GLLB-SC predicts that SiO2 (P6222) (remark: doubtful) has a hole mass (harmonic mean over directions) of 4.005 m_e.